Simulation summary

## Ge3 Ni1 Pr1 (space group Cmmm), (100) slab, no spin
r²SCAN results
γ_surf: 1.22 J m-2